Calculated properties

With r2SCAN meta-GGA, we obtain for orthorhombic Au2Al [Pnma, no. 62] a DOS near E_F (about ±0.4 eV) of 0.196 states/eV per atom.
Calculations on Mn2CoSn [F-43m] with HSE06 hybrid DFT yield a DOS near E_F (about ±0.4 eV) of 0.127 states/eV per atom, a spin polarization P close to the Fermi level of 81.83 % and a maximum spin magnetic moment on a single atom of 3.917 μ_B.
Calculations on cubic trivanadium silicide with DFT-LDA yield a DOS near E_F (about ±0.4 eV) of 1.266 states/eV per atom.
Calculations on orthorhombic La4GePTe2 [Cmmm, no. 65] with optB88-vdW yield a DOS near E_F (about ±0.4 eV) of 0.349 states/eV per atom.
Calculations on orthorhombic Y2Fe2In [Cmmm, no. 65] with HSE06 hybrid DFT yield a DOS near E_F (about ±0.4 eV) of 0.500 states/eV per atom.
Calculations on orthorhombic ordered NbSe0.5S0.5 [Pmm2, no. 25] (superlattice with a 3 + 3 repeat) with DFT (PBEsol) yield a DOS near E_F (about ±0.4 eV) of 0.624 states/eV per atom.
Calculations on NbSeS [R3m] (1 + 1 superlattice) with DFT-LDA yield a DOS near E_F (about ±0.4 eV) of 0.555 states/eV per atom.
With r2SCAN meta-GGA, we obtain for hexagonal ZrPd2Ga [P6_3/mmc, no. 194] a DOS near E_F (about ±0.4 eV) of 0.517 states/eV per atom.
With r2SCAN meta-GGA, we obtain for cubic HfPdNiGa [F-43m, no. 216] a DOS near E_F (about ±0.4 eV) of 0.563 states/eV per atom.
Calculations on bct elemental tin [I4/mmm, no. 139] with r2SCAN meta-GGA yield a DOS near E_F (about ±0.4 eV) of 0.523 states/eV per atom, a polycrystalline shear modulus in the Voigt-Reuss-Hill approximation of 10.88 GPa, a Young's modulus E in the Hill approximation of 30.47 GPa, a C11 of 58.32 GPa, a C12 of 42.41 GPa and a C13 of 48.69 GPa. Experiment gives Sn (body-centred tetragonal, I41/amd) a Young's modulus of 55 GPa. Experiment gives Sn (β (tetragonal), I41/amd) a shear modulus of 20.6 GPa.
Calculations on tetragonal Pt4CoNi [P4/nmm, no. 129] (superlattice with a 2 + 2 repeat) with DFT-LDA yield a DOS near E_F (about ±0.4 eV) of 1.298 states/eV per atom, a spin polarization P close to the Fermi level of -26.41 %, a polycrystalline shear modulus in the Voigt-Reuss-Hill approximation of 104.1 GPa, a Young's modulus E in the Hill approximation of 277.6 GPa, a maximum spin magnetic moment on a single atom of 1.907 μ_B and an orbital moment of the most magnetic element of 0.039 μ_B.
Calculations on orthorhombic ordered Mo0.5W0.5Cr2 [Pmma, no. 51] (superlattice with a 2 + 2 repeat) with r2SCAN meta-GGA yield a DOS near E_F (about ±0.4 eV) of 1.220 states/eV per atom.
With OFR2, we obtain for LuScNAs [P2/m] (1 + 1 superlattice) a DOS near E_F (about ±0.4 eV) of 0.205 states/eV per atom.
Calculations on TaNbWAl [P4/mmm] (4 + 4 superlattice) with DFT (PBEsol) (remark: doubtful: the k-mesh, or the interpolation on it, may be too coarse) yield a DOS near E_F (about ±0.4 eV) of 0.682 states/eV per atom.
With DFT (PBEsol), we obtain for Cu3FeSe2S2 [P-42m] (2 + 2 superlattice) a DOS near E_F (about ±0.4 eV) of 0.479 states/eV per atom, a spin polarization P close to the Fermi level of 59.64 %, a maximum spin magnetic moment on a single atom of 2.637 μ_B, a magnetocrystalline anisotropy K per atom (K > 0 for an easy axis) of -0.014 meV/atom, an E_MCA/V (easy axis positive) of -0.114 MJ/m³ and an orbital moment of the most magnetic element of 0.042 μ_B.
Calculations on Pt2Mo-type MoNi2 with optB86b-vdW yield a DOS near E_F (about ±0.4 eV) of 0.721 states/eV per atom.
Calculations on Mn2Al4GaGe [P-3m1] (2 + 2 superlattice) with DFT (PBEsol) yield a DOS near E_F (about ±0.4 eV) of 0.686 states/eV per atom, a spin polarization P close to the Fermi level of -27.79 % and a maximum spin magnetic moment on a single atom of 0.957 μ_B.
With DFT (PBEsol), we obtain for tetragonal Hf2Zr2MnFe3 [P4/mmm, no. 123] (superlattice with a 4 + 4 repeat) (remark: doubtful: the average over energy may be far from the value at the Fermi level itself, and can even change the other way) a DOS near E_F (about ±0.4 eV) of 0.730 states/eV per atom.
With r2SCAN meta-GGA, we obtain for monoclinic Sc4Mn4Si3Ge [Pm, no. 6] a DOS near E_F (about ±0.4 eV) of 0.700 states/eV per atom, a spin polarization P close to the Fermi level of -25.75 % and a maximum spin magnetic moment on a single atom of 3.712 μ_B.
Calculations on cubic V6GaIr [Pm-3, no. 200] (superlattice with a 1 + 1 repeat) with AM05 yield a DOS near E_F (about ±0.4 eV) of 0.983 states/eV per atom.
With HSEsol, we obtain for La2NiPtGe4 [C2/m] (2 + 2 superlattice) a DOS near E_F (about ±0.4 eV) of 0.329 states/eV per atom.
Calculations on tetragonal ScCo2Al2 [I4/mmm, no. 139] with WC yield a DOS near E_F (about ±0.4 eV) of 0.661 states/eV per atom.
Calculations on U2SbAsSe2 [P-4m2] (1 + 1 superlattice) with DFT-LDA yield a DOS near E_F (about ±0.4 eV) of 1.953 states/eV per atom, a spin polarization P close to the Fermi level of 78.59 % and a maximum spin magnetic moment on a single atom of 2.078 μ_B.
Calculations on Mg2TaPt3 [P4/mmm] with DFT (PBEsol) yield a DOS near E_F (about ±0.4 eV) of 0.409 states/eV per atom.